DFT results

formula	space group	case	functional	remark	electron effective mass [m₀]	lab value
Bi6O8Se	R-3	-	r²SCAN	-	0.50	-
ordered Mg0.5Zn0.375Cd0.125Se	C2	-	GGA-PBEsol	-	0.14	-
ordered BaHf0.5Zr0.5F6	C222	(100) in-plane biaxial strain of +0.5%	GGA-PBEsol	doubtful: two programs disagree under PBEsol	8.15	-
Ne (neon)	Im-3m	-	TASK	-	0.81	Ne (solid, Fm-3m): electron mass 0.5 m_e (from Wannier series of methyl iodide impurity, impurity absorption spectra)